| Crystal | Symmetry | System | Theory | Remark | Result |
|---|---|---|---|---|---|
| HfZrO4 | Pmmn | +1% strain along [100], no Poisson relaxation | LDA | - | E_strain 1.175 meV atom⁻¹; uniaxial stress (tension positive) 4.035 GPa |
| SiGe | P-3m1 | (0001) in-plane biaxial strain of +4.5% | PBE | - | E_strain 46.59 meV atom⁻¹; mean biaxial stress (tension positive) 6.873 GPa |
| MnCd3 | P4/mmm | +0.75% shear strain between [100] and [001] | MACE-MPA-0 (machine-learned potential) | doubtful: it relaxed to a cell whose proportions differ from the given one's by over 8% | E_strain 0.094 meV atom⁻¹; σ_shear 0.207 GPa |
| β-SiC | - | (111) in-plane biaxial strain of +1% | PBEsol | - | E_strain 3.568 meV atom⁻¹; mean biaxial stress (tension positive) 5.691 GPa |
| Ni2Cu3 | C2/m | -1.5% biaxial strain in the (001) plane | PBEsol | - | E_strain 4.571 meV atom⁻¹; mean biaxial stress (tension positive) -4.321 GPa |
| TiNbN2 | P4/mmm | uniaxial [001] strain of -1.6% | MACE-MPA-0 (machine-learned potential) | - | E_strain 4.719 meV atom⁻¹; uniaxial stress (tension positive) -9.493 GPa |
| Cs2PtI6 | Fm-3m | +1.6% biaxial strain in the (111) plane | r2SCAN | - | E_strain 1.429 meV atom⁻¹; mean biaxial stress (tension positive) 0.309 GPa |
| Sc3TiN4 | Pm-3m | +1% uniaxial strain along [111] | r2SCAN | - | E_strain 1.484 meV atom⁻¹; uniaxial stress (tension positive) 4.399 GPa |
| Zn2HfSnO6 | R3 | +4.5% [0001]/[11-20] shear strain | SevenNet-l3i5 (machine-learned potential) | - | E_strain 4.945 meV atom⁻¹; σ_shear 2.993 GPa |
| Cs2SnI6 | Fm-3m | (001) in-plane biaxial strain of -1% | WC | - | E_strain 0.370 meV atom⁻¹; mean biaxial stress (tension positive) -0.203 GPa |
| TiV4Si3 | I4/mcm | +3% biaxial strain in the (001) plane, other dimensions held | PBE | - | E_strain 32.17 meV atom⁻¹; mean biaxial stress (tension positive) 11.97 GPa |
| SnGeO2 | P4/nmm | (001) in-plane biaxial strain of +3% | rev-vdW-DF2 | - | E_strain 15.05 meV atom⁻¹; mean biaxial stress (tension positive) 4.986 GPa |
| β-Fe2PO5 | I41/amd | +2% biaxial strain in the (001) plane, other dimensions held | MACE-MPA-0 (machine-learned potential) | - | E_strain 5.202 meV atom⁻¹; mean biaxial stress (tension positive) 4.840 GPa |
| SiV2MoO10 | - | sheet, +3% uniaxial strain in its plane, at right angles to a shortest lattice vector, other dimensions held | PET-OMat-S (machine-learned potential) | - | E_strain 2.787 meV atom⁻¹; in-plane uniaxial stress (+ tensile, − compressive) 1.162 N/m |
| ScMnCo | Imma | +1.12% [010]/[001] shear strain | PET-OMat-S (machine-learned potential) | not the ground state | E_strain 0.367 meV atom⁻¹; σ_shear 0.749 GPa |
| scheelite-type SrMoO4 | I41/a | +1.5% shear strain between [001] and [110] | MACE-MPA-0 (machine-learned potential) | - | E_strain 0.319 meV atom⁻¹; σ_shear 0.442 GPa |